Simulation summary

Crystal  Symmetry  System  Theory  Remark  Result  experimental value
MgSe2O5  Pbcn  -  HSE06+D3(BJ)  -  computed widest gap near the Fermi level 4.248 eV; computed gap between filled and empty levels 4.248 eV  -
ordered Si0.5Ge0.5  #6  neutral silicon-on-germanium antisite defect (Si_Ge) (site 8 of 8), 32 atoms/cell  PBE0  -  computed widest gap near the Fermi level 1.683 eV; computed gap between filled and empty levels 1.683 eV  Si0.5Ge0.5 (alloy, amorphous): optical gap = 1.43 eV (film, hydrogenated a-Si,Ge:H, about 50 at.% Ge, magnetron sputtered, Tauc plot)
indium antimonide  #123  -  DFT (r2SCAN)  -  density of states within about 0.4 eV of the Fermi level 0.521 states/eV per atom  -
ordered W0.5Mo0.5Te2  #8  two-dimensional crystal, 1 layer thick  r2SCAN+D3(BJ)  -  computed smallest direct gap 1.166 eV  -
In2AlF9  #164  -  PET-MAD-S 1.6 (machine-learned potential)  -  volume 15 Å³/atom  -
GaIn2Sb3  #156  (11-20)-oriented surface, 9.0 Å slab  DFT (PBEsol)  -  mean distance to the nearest neighbour 2.727 Å; distance between the film's outermost nuclei 7.615 Å; shortest distance between two atoms 2.634 Å  -
BaScGeH  P-6m2  Sr substituting for Ba, 1 in 8  DFT (r2SCAN)  -  lattice constant a 4.703 Å; lattice constant c 4.739 Å; mean distance from the doped site to its 3 nearest neighbours 2.634 Å; change in volume per atom -1.075 %  -
GeBi2Se4  #160  neutral germanium self-interstitial (Ge_i), relative to the pure elements, supercell of 28 atoms  PET-OMat-S (machine-learned potential)  doubtful: it includes the strain energy of another functional's geometry  formation energy 1.3 eV  -
Sn8CuAu  #21  -  r2SCAN+D3(BJ)-ATM+SOC  -  density of states within about 0.4 eV of the Fermi level 0.400 states/eV per atom  -
Ga2InP2As  #44  (100)-oriented surface, 6.1 Å slab  DFT (PBEsol)  -  computed band gap 0.5 eV  -
A15 IrNb3  -  neutral niobium-on-iridium antisite defect (Nb_Ir), 32 atoms/cell  DFT (PBEsol)  -  density of states within about 0.4 eV of the Fermi level 0.786 states/eV per atom  -
ordered HgS0.5Se0.5  #186  (10-10)-oriented surface, 3.8 Å slab  DFT (PBE)  -  mean distance to the nearest neighbour 2.537 Å; distance between the film's outermost nuclei 2.830 Å; shortest distance between two atoms 2.494 Å  -
AlNbTiC  #187  -  DFT (PBEsol)  -  computed band gap 0.0 eV  -
MoSeTe  #186  two-dimensional crystal, N = 3 layers  rev-vdW-DF2  doubtful  ionization potential 5.8 eV  -
Mn3Ge  Pm-3m  (111) surface, 6.2 Å film  DFT (PBE)  -  magnetic moment 1.4 μB/atom  -
TiHfS2Se2  #6  two-dimensional crystal, 1 layer thick  r2SCAN+rVV10  -  ionization potential 5.7 eV  -
GaK3P2  #15  -  HSE06@PBE  -  computed band gap 1.9 eV  -
InAlZnSe4  #82  nitrogen substitutional on selenium (N_Se), 1 in every 20 substituted  B3LYP  doubtful  computed widest gap near the Fermi level 1.581 eV  -
CaPd5Se  #123  zinc substitutional on calcium (Zn_Ca), 1 in every 4 substituted  DFT (PBEsol)  -  substitution energy 0.8 eV  -
ZrSiC2  #160  (11-20)-oriented surface, 8.2 Å slab  DFT (PBE)  -  electron affinity 2.6 eV  -
AlGa2As2Sb  #156  cadmium substitutional on aluminum (Cd_Al), 1 in every 4 substituted  DFT (PBEsol)  -  substitution energy 0.8 eV  -
WSiGe  Pmmn  (010) surface, 12.1 Å film  DFT (r2SCAN)  doubtful: it includes the strain energy of another functional's geometry  surface energy 2.1 J/m2  -
ordered Sc0.6Al0.4N  #12  (100)-oriented surface, 10.4 Å slab  DFT (r2SCAN)  -  ionization potential 4.6 eV  -
InGaAs2  P1  neutral As vacancy (site 6 of 6), 24-atom cell  DFT (r2SCAN)  -  mean outward shift of the defect site's first shell of neighbours -0.277 Å; largest shift of a host atom 0.529 Å  -